Computed values

1. hydroxylated β-Ga2O3(010), with 5.8 terminal OH and 5.8 bridging OH per nm², surface O atom (bonded to H and Ga; accepting 2 H bonds from O, donating an H bond to O; 0.2 Å below the surface's top heavy atom; one of 6 alike): r2SCAN on r2SCAN+rVV10 geometries ground-state Bader charge of O -1.32 e, Bader charge of O with the core hole (hole charge included) -0.81 e, spread of the O 1s initial-state shifts across like atoms (highest minus lowest) 0.20 eV
2. aqueous half-reaction [VOF3(H2O)2] + H⁺ + e⁻ ⇌ [VF3(OH)(H2O)2]: ωB97M-V/SMD//B3LYP-D4 with 12 explicit outer waters (remark: the method's mean absolute error on like measurements is 0.19 V; a species often fell apart among outer waters) standard half-cell reduction potential versus SHE 0.95 V
3. gaseous Mo(tBu)F5⁻, doublet, anion of: (tert-butyl)pentafluoromolybdenum: ωB97X-D3(BJ) q<sub>Hirshfeld</sub>(Mo) 0.85 e, tBu group charge (Hirshfeld) -0.34 e, minimum Hirshfeld charge on a single F atom -0.34 e, maximum Hirshfeld partial charge among the F atoms -0.29 e, Hirshfeld ρ<sub>s</sub>(Mo) 0.84, Hirshfeld spin population on the tert-butyl ligand 0.00
4. polar orthorhombic (Pca21) HfO2 with Ce on 18.8% of the cation sites, stress-free, one quasi-random Hf26Ce6O64 cell, uniform polarization reversal with oxygen crossing the cation planes, through Pbcm: r2SCAN+rVV10 (remark: not checked against measurements) ferroelectric switching energy barrier 145.1 meV per formula unit, energy offset of the reversed-polarization state from the starting state, without dopant migration 1.1 meV per formula unit, c-axis spontaneous polarization, half the polarization change on switching 73.0 μC/cm2
5. amorphous In-Zn-O with In:Zn = 1:1, Zn atom (bonded to 4 O at 1.92 to 2.12 Å), defect-free, quenched sample 2: r2SCAN (remark: such values missed their lab check; a learned potential made the glass) QCC C_Q for Zn-67 21.1 MHz, quadrupolar asymmetry parameter η<sub>Q</sub> 0.66
6. 3-atom aluminum nucleus on the clean GaAs(110) surface, lowest flat-lying form: r2SCAN+rVV10 (remark: the flat form isn't level) minimum Al–Al distance within the cluster 2.74 Å, d<sub>min</sub> to surface Ga 2.62 Å, total Bader charge of the cluster 2.31 e, net spin magnetization of the cluster by Hirshfeld partitioning 0.4 μB, metal–support adhesion energy of the whole cluster, with the free cluster held in its adsorbed shape (positive if bound) 4.93 eV
7. corundum (Al<sub>2</sub>O<sub>3</sub>), Ni substituting for Al, charge -1, 2 unpaired electrons, no free-carrier scattering, 1e20 defects/cm³: r2SCAN + T-matrix and Boltzmann transport (remark: this method missed its lab check on dopants that give free carriers; leaves out scattering by the defect's spin or reorientation) average phonon-defect relaxation rate 1/τ at 2 THz, mass mismatch only 0.11 ns⁻¹, average phonon-defect relaxation rate 1/τ at 3 THz, mass mismatch only 0.68 ns⁻¹, average phonon-defect relaxation rate 1/τ at 4 THz, mass mismatch only 3.0 ns⁻¹, average phonon-defect relaxation rate 1/τ at 6 THz, mass mismatch only 52 ns⁻¹, average phonon-defect relaxation rate 1/τ at 8 THz, mass mismatch only 78 ns⁻¹, average phonon-defect relaxation rate 1/τ at 12 THz, mass mismatch only 35 ns⁻¹
8. the reaction Pt(MeCp)* → Pt* + (MeCp)* on Pt(111): rev-vdW-DF2 (remark: this method puts whole depositions too far uphill) reaction energy E<sub>rxn</sub>, non-interacting separate adsorbates 0.16 eV
9. H<sub>2</sub>(ads) → 2 H(ads) on Cp-covered Ru(0001) (2.5 Cp nm⁻²), 1.59 nm² cell: r2SCAN+rVV10//rev-vdW-DF2 (remark: the same calculation in rev-vdW-DF2 missed its lab check on clean surfaces' barriers; an adsorbed state may be short-lived; the top lies below the separated reactants or products) barrier height from the adsorbed reactant to the transition state -0.04 eV
10. the reaction CH3NCH2* → CH3NCH* + H* on Al-terminated RuAl(100): harmonic transition-state theory on optB88-vdW//rev-vdW-DF2 (remark: the same calculation in rev-vdW-DF2 missed its lab check on barriers) log10 of the forward rate coefficient in s⁻¹ at 200 °C 9.4, log10 of the forward rate coefficient in s⁻¹ at 300 °C 10.1, log10 of the forward rate coefficient in s⁻¹ at 400 °C 10.6, log₁₀(k_−1/s⁻¹), reverse step, per site with θ = 1 for each reacting adsorbate, T = 300 °C 9.3, log10 of the reaction probability per incident gas molecule at 300 °C 0.0
11. decomposition of SiF<sub>3</sub>I* into SiF<sub>3</sub>* and I* over Ni/Si-terminated NiSi(010) (lattice constants ordered b < a < c): harmonic transition-state theory on RPBE//rev-vdW-DF2 log₁₀(k_−1/s⁻¹), reverse step, per site with θ = 1 for each reacting adsorbate, T = 300 °C -0.4, log10 of the reaction probability per incident gas molecule at 300 °C -9.9
12. pristine W(110), ordered monolayer of the thiol C7H8S (R-SH → RS* + ½ H2, R = benzyl), 4.72 molecules per nm², 2 per cell: optB88-vdW on rev-vdW-DF2 geometries (remark: this kind of calculation missed its lab check; such changes were mostly too negative; noisy by about 0.05 eV) work function shift ΔΦ on coating -1.55 eV
13. the reaction CH3CHC* → CH2CHC* + H* on Al-terminated Al3Ta(110): optB88-vdW//rev-vdW-DF2 (remark: not checked against measurements) reaction energy E<sub>rxn</sub>, non-interacting separate adsorbates 0.60 eV
14. CH<sub>2</sub>CO* + O* → CHCO* + OH* step on the (111) surface of Ni: harmonic transition-state theory on r2SCAN+rVV10//rev-vdW-DF2 (remark: the same calculation in rev-vdW-DF2 missed its lab check on barriers) 200 °C forward rate constant per site at unit coverages, log10(k/s⁻¹) 4.0, 300 °C forward rate constant per site at unit coverages, log10(k/s⁻¹) 5.7, 400 °C forward rate constant per site at unit coverages, log10(k/s⁻¹) 6.8, log₁₀(k_−1/s⁻¹), reverse step, per site with θ = 1 for each reacting adsorbate, T = 300 °C 2.0
15. Ti(NMe2)4 adsorbed on bare Ti(0001), coverage 0.84 per nm², intact: rev-vdW-DF2 (remark: the program warned about an electronic state; at best metastable, as a reacted form is lower in r2SCAN+rVV10) shortest interfacial N-Ti bond, adsorbate N to substrate Ti 2.15 Å
16. system of one Ne atom and a single unsupported 1H-WSe<sub>2</sub> sheet without defects, in its well within the opening: HSE06-D3(BJ) on r2SCAN+rVV10 geometries theoretical gap between the highest occupied and lowest unoccupied states at Γ for a sheet supercell of 81 atoms 1.20 eV
17. amorphous In-Ga-Zn-O (In:Ga:Zn = 2:1:1), In atom (bonded to 5 O; 3.30 Å from the defect) at interstitial H (charge +1; as a hydroxyl; nearest metals Zn at 2.5 Å, In at 2.7 Å, In at 2.8 Å, In at 3.2 Å and In at 3.2 Å): r2SCAN (remark: not checked against measurements; a learned potential made the glass; without the cell's charged background, about 0.2 eV higher per unit of positive charge; with the core hole its sign may differ) In 1s XPS binding energy shift (initial-state approximation) referenced to the mean of all In sites in the defect-free film -0.15 eV, ΔE<sub>B</sub>(In 1s, initial state) with respect to the same site in the defect-free cell -0.04 eV
18. CuAl<sub>2</sub> (#140), Br trapped at a vacancy of Al, Br next to 6 Al and 4 Cu, including the vacancy's formation, Br taken from Br2 gas, removed Al referred to the pure element: r2SCAN+rVV10 on rescaled r2SCAN geometries (remark: not checked against measurements) solution energy E<sub>sol</sub> excluding zero-point energy 1.75 eV, E<sub>sol</sub> incl. r2SCAN ZPE 1.76 eV
19. pseudomorphic Al on Mg(0001): r2SCAN+rVV10 (remark: this method missed its lab check on wetting) energy change per atom on transferring metal from its unstrained bulk to monolayer 1 (negative when it wets) 0.46 eV, ΔE<sub>f</sub> (ML 2) per atom vs. unstrained bulk metal 0.17 eV, ΔE<sub>f</sub> (ML 3) per atom vs. unstrained bulk metal 0.14 eV, change in surface free energy from the first ML at 0 K, with the metal chemical potential set to the bulk metal 0.85 J m-2, energy released per atom on forming the first monolayer from free gas-phase atoms (positive if exothermic) 3.28 eV, E<sub>buried</sub> − E<sub>overlayer</sub> per film atom, for the first monolayer under the top substrate layer -0.25 eV
20. monoclinic HfO<sub>2</sub>, Ta interstitial, net spin 0 μB at charge +3 and 1 μB at charge +2: DD-r2SCAN (remark: the spin is unsure; a lower electronic state was found; such values missed their lab check) vertical luminescence energy for conduction-band electron capture, initial defect charge +3 1.76 eV, vertical excitation energy from the defect level to the CBM, initial charge state +2 3.75 eV
21. amorphous In-Ga-Zn oxide (In:Ga:Zn = 1:3:2), O atom (neighbours Ga at 1.81 Å (which has 4 O), Ga at 1.82 Å (4 O), Zn at 2.30 Å (5 O); 2.85 Å from the defect) at interstitial H (charge -1; as H on metal; nearest metals Zn at 1.7 Å, Zn at 2.1 Å, Ga at 2.5 Å, In at 3.2 Å and Zn at 3.4 Å): r2SCAN ΔSCF (remark: not checked against measurements; a learned potential made the glass; usually not the lowest form at this charge; without the cell's charged background, about 0.2 eV higher per unit of positive charge) O 1s core-level shift (CLS) from the mean O binding energy in the pristine film -0.12 eV
22. In (single atom) / free-standing pristine 1L GaS: HSE06+rVV10 on r2SCAN+rVV10 geometries (remark: the same calculation in r2SCAN+rVV10 missed its lab check) binding energy at the global-minimum site with respect to the free atom, positive if bound 0.83 eV, energy at the penetration transition state, referenced to the free atom 1.98 eV
23. amorphous In-Ga-Zn-O (In:Ga:Zn = 5:1:3), In atom (bonded to 5 O; to 6 O without the defect; 2.63 Å from the defect) at an O vacancy (charge +2; the missing O was bonded to 3 In; nearest metals In at 2.3 Å, In at 2.6 Å, In at 2.6 Å, Zn at 2.9 Å and In at 2.9 Å): r2SCAN (remark: such values missed their lab check, which had only other elements; a learned potential made the glass) ¹¹⁵In NMR quadrupolar coupling parameter C_Q 80 MHz, quadrupolar asymmetry parameter η<sub>Q</sub> 0.51
24. GaN in the flat-layer P6_3/mmc-type hexagonal structure (planarity imposed), 16.7% of cation sites occupied by B, clamped to the wurtzite phase's (0001) plane at +3% biaxial strain, one quasi-random Ga40B8N48 cell: HSE06 on r2SCAN+rVV10 geometries (remark: this method missed its lab check) theoretical E<sub>gap</sub> (counting any defect levels) 2.58 eV
25. single W_Si defect 1.4 Å beneath the Si-terminated NiSi<sub>2</sub>(111) surface: rev-vdW-DF2 (remark: this method missed its lab check on pure metals) E<sub>sub</sub> (W replacing Si, solid W and Si as references) 1.70 eV, ΔE<sub>seg</sub> (this site minus the equivalent site at 4.6 Å depth) 0.19 eV
26. amorphous HfO<sub>2</sub> capacitor with TaN(001) electrodes, model's 2 O atoms bonded to five Hf in the amorphous HfO2 in a stack: PBEsol on r2SCAN geometries (remark: atoms' shifts narrowly missed their lab check; one small model of the interface; the shift's zero is unsure by a few tenths of an eV) average O 1s binding energy shift without final-state screening, with zero at the mean line in amorphous HfO<sub>2</sub> at a distance of 3 to 5.5 Å from the metal 0.03 eV, lowest initial-state O 1s chemical shift referenced to the mean peak position in amorphous HfO<sub>2</sub> between 3 and 5.5 Å from the metal -0.13 eV, O 1s ΔBE (initial state, max) vs. the a-HfO<sub>2</sub> average at 3–5.5 Å from the metal 0.20 eV
27. AlMe2Cl adsorbed on Si(111) with one Cl on each top Si atom, coverage 0.87 per nm², intact: r2SCAN+rVV10 slab deformation energy 0.00 eV, adsorbate deformation energy 0.01 eV, interaction energy of the deformed adsorbate and surface -0.39 eV, adsorption energy contribution from nonlocal vdW correlation -0.24 eV
28. amorphous InGaZnO4 of low density (5.53 g/cm³), O atom (bonded to 4 In at 2.12 to 2.45 Å), defect-free, quenched sample 6: HSE06 on r2SCAN geometries (remark: such values missed their lab check; a learned potential made the glass) ¹⁷O C_Q 3.55 MHz
29. gaseous BrNO, name: nitrosyl bromide: B2GP-PLYP-D3(BJ)//ωB97X-D3(BJ) (remark: not checked against measurements; not a one-electron transition, so may not be a spectrum's first strong band) vertical detachment energy (VDE) of the anion as a loosely bound fragment complex 3.25 eV
30. amorphous In-Zn-O with In:Zn = 2:1, O atom (neighbours Zn at 1.93 Å (which has 4 O), Zn at 2.01 Å (4 O), In at 2.19 Å (6 O), In at 2.34 Å (6 O); 2.45 Å from the defect) at interstitial H (charge 0; as H on metal; nearest metals Zn at 1.7 Å, Zn at 2.4 Å, In at 2.8 Å, In at 3.1 Å and Zn at 3.2 Å): LAK on r2SCAN geometries (remark: a learned potential made the glass; the structure isn't a minimum in HSE06; this form is never the stable one in HSE06) ¹⁷O isotropic hfcc -40.0 MHz, ¹⁷O HFC tensor principal value of least magnitude -26.8 MHz, ¹⁷O hyperfine coupling A<sub>yy</sub> (intermediate-magnitude principal value) -27.2 MHz, ¹⁷O hyperfine tensor eigenvalue of greatest magnitude -66.1 MHz
31. AlMe2Cl adsorbed on α-cristobalite SiO2(101) with 4.9 Si-CH3 per nm², coverage 0.61 per nm², intact: RPBE-D3//r2SCAN+rVV10 (remark: not checked against measurements; counts from the monomer, though the vapour can be largely dimers) adsorption energy (negative if bound) -0.26 eV
32. nitrogen vacancy (V_N) in the vicinity of the Si<sub>2</sub>N<sub>2</sub>O/Si(001) interface, 4.6 Å into the amorphous Si2N2O from interface 2, at a site bonded to 3 Si: r2SCAN (remark: one site in one model; the same calculation in HSE06 missed its lab check) effective correlation energy U (negative for negative-U behavior), charge state 0 -0.98 eV